Computed values

compound	system	functional	remark	result
atomic H adsorbed on hydroxylated α-Al2O3(0001), with 5.1 terminal OH and 5.1 bridging OH per nm²	at an adsorbate coverage of 0.73 per square nanometre	rev-vdW-DF2//r2SCAN+rVV10	not checked against measurements	adsorption energy, negative when adsorption is favourable -0.27 eV; E(adsorbate/surface) − E(surface) − ½E(H2) 2.16 eV
pyridine adsorbed on Si(100)-(2×1), with one Cl on each dimer atom	intact molecule, surface coverage 0.85 nm^-2	rev-vdW-DF2//r2SCAN+rVV10	not checked against measurements	adsorption energy, negative when adsorption is favourable -0.27 eV
Al(CH3CH(CH2)CH3)F2 adsorbed at the (110) face of Al3Ta with Al termination	-	RPBE//rev-vdW-DF2	the same calculation in rev-vdW-DF2 missed its lab check	surface binding energy of the adsorbate, Eb (negative if bound) -1.30 eV; E_form using solid Al and CH4, HF and H2 gases as references -0.70 eV
H2O2 adsorbed on bare TiN(100)	coverage 0.86 per nm², intact	RPBE	the same calculation in r2SCAN+rVV10 missed its lab check; at best metastable, as a reacted form is lower in r2SCAN+rVV10	adsorption energy, negative when adsorption is favourable -0.35 eV
CH2F2 adsorbate on a bare m-ZrO2(-111) slab	intact molecule, surface coverage 0.75 nm^-2	r2SCAN+rVV10	not checked against measurements	adsorption energy, negative when adsorption is favourable -0.84 eV
hexafluorobutadiene adsorbed on bare Co(0001)	intact molecule, surface coverage 1.19 nm^-2	vdW-DF2	the same calculation in r2SCAN+rVV10 missed its lab check	adsorption energy, negative when adsorption is favourable -0.39 eV
HNMe2 adsorbed on amorphous Si2N2O with 1.7 NH2, 3.4 OH and 3.4 NH per nm²	coverage 0.85 per nm², intact	RPBE-D3//r2SCAN+rVV10	not checked against measurements; one small patch, and a learned potential made the glass; the surface is metastable, as it has a lower form	adsorption energy, negative when adsorption is favourable -0.74 eV
ZnMe2 adsorbed on bare anatase TiO2(101)	intact molecule, surface coverage 0.86 nm^-2	RPBE-D3//r2SCAN+rVV10	not checked against measurements	adsorption energy, negative when adsorption is favourable -0.59 eV
HF on non-crystalline Si3N4 with surface densities of 4.3 NH2 and 4.3 NH per nm²	intact molecule, surface coverage 0.86 nm^-2	HSE06-D3//r2SCAN+rVV10	not checked against measurements; one small patch, and a learned potential made the glass; the surface is metastable, as it has a lower form	adsorption energy, negative when adsorption is favourable -0.93 eV
NH2 adsorbed on bare TiSi2(001), Strukturbericht type C54	intact molecule, surface coverage 0.64 nm^-2	rev-vdW-DF2	not checked against measurements; the thin slab distorts; the surface is metastable, as it has a lower form	adsorption energy, negative when adsorption is favourable -3.73 eV
NMe2Pr adsorbed on bare Cu(111)	intact molecule, surface coverage 1.14 nm^-2	rev-vdW-DF2	the same calculation in r2SCAN+rVV10 missed its lab check	adsorption energy, negative when adsorption is favourable -0.90 eV
RuCp2 adsorbed on AlN(0001), with NH2 on three in four of the top Al atoms and NH3 on the rest	intact molecule, surface coverage 1.00 nm^-2	HSE06-D3//r2SCAN+rVV10	not checked against measurements; the slab has an unscreened polarization field	adsorption energy, negative when adsorption is favourable -0.55 eV
HCl adsorbed on Ge(100)-(2×1), with one OH and one H on each dimer, and every OH on the same side of the row	coverage 0.78 per nm², intact	RPA@PBEsol//r2SCAN+rVV10	not checked against measurements; at best metastable, as a reacted form is lower in r2SCAN+rVV10	adsorption energy, negative when adsorption is favourable -0.23 eV
AlH2(EtCp) adsorbed on Al/Ni-terminated NiAl(110)	-	optB88-vdW//rev-vdW-DF2	the same calculation in rev-vdW-DF2 missed its lab check; some starts fell apart, so it may be short-lived	surface binding energy of the adsorbate, Eb (negative if bound) -2.17 eV; energy of formation from Al(s), CH4(g) and H2(g) 5.37 eV
NO on clean Ni(111)	intact molecule, surface coverage 1.20 nm^-2	rev-vdW-DF2	the same calculation in r2SCAN+rVV10 missed its lab check	adsorption energy, negative when adsorption is favourable -2.66 eV
Mo(321) with adsorbed CH3C(CH2)CH3	-	optB88-vdW//rev-vdW-DF2	the same calculation in rev-vdW-DF2 missed its lab check	surface binding energy of the adsorbate, Eb (negative if bound) -1.67 eV; ΔE_form (ref. CH4(g) and H2(g)) 1.60 eV
Ru(10-11) with adsorbed CH3CH2CH3	-	RPBE//rev-vdW-DF2	the same calculation in rev-vdW-DF2 missed its lab check	surface binding energy of the adsorbate, Eb (negative if bound) 0.25 eV; ΔE_form (ref. CH4(g) and H2(g)) 1.85 eV
cyclo[C(CH2CH3)CH2CH2CH2CH] adsorbed on Si-terminated NiSi2(111)	-	rev-vdW-DF2	this method missed its lab check	surface binding energy of the adsorbate, Eb (negative if bound) -1.13 eV; ΔE_form (ref. CH4(g) and H2(g)) 4.76 eV
AlH2(N(CH3)2) adsorbate on the Al-terminated (110) surface of Al3Ti	-	rev-vdW-DF2	this method missed its lab check; some starts fell apart, so it may be short-lived	surface binding energy of the adsorbate, Eb (negative if bound) -2.26 eV; E_form using solid Al and CH4, NH3 and H2 gases as references 0.11 eV
atomic Cl adsorbed on the clean GaSb(110) surface	at an adsorbate coverage of 0.63 per square nanometre	r2SCAN+rVV10	this method missed its lab check; a self-trapped state could be lower; the gap nearly closes, so it's sensitive to the cell and method	adsorption energy, negative when adsorption is favourable -3.00 eV; E(adsorbate/surface) − E(surface) − ½E(Cl2) -1.70 eV
Si2Cl6 on Si-terminated TaSi2(10-12)	-	RPBE//rev-vdW-DF2	the same calculation in rev-vdW-DF2 missed its lab check	surface binding energy of the adsorbate, Eb (negative if bound) 0.42 eV; formation energy relative to HCl(g), SiH4(g) and H2(g) -3.60 eV
SiH3Cl on α-cristobalite SiO2(101) with 4.9 single silanols per nm²	intact molecule, surface coverage 0.61 nm^-2	RPBE-D3//r2SCAN+rVV10	the same calculation in r2SCAN+rVV10 missed its lab check	adsorption energy, negative when adsorption is favourable -0.31 eV
EtCpH adsorbed on Si-terminated CoSi2(111)	EtCpH: 1-ethylcyclopentadiene	RPBE//rev-vdW-DF2	the same calculation in rev-vdW-DF2 missed its lab check	surface binding energy of the adsorbate, Eb (negative if bound) 0.34 eV; ΔE_form (ref. CH4(g) and H2(g)) 8.29 eV
hexafluorobutadiene adsorbed on bare Si0.5Ge0.5(100), with buckled dimers (p(2×2))	intact molecule, surface coverage 0.82 nm^-2	HSE06-D3//r2SCAN+rVV10	the same calculation in r2SCAN+rVV10 missed its lab check; one random arrangement of the alloy	adsorption energy, negative when adsorption is favourable -2.49 eV